Calculated properties

crystal  symmetry  case  theory  lowest optical phonon frequency at Γ (imaginary shown as negative) [1/cm]
wurtzite gallium nitride  P6_3mc, no. 186  -  GGA-PBEsol  133.8
Cd2 Se1 Te1  P3m1, no. 156  (0001) plane strained biaxially by +3%  GGA-PBE  31.74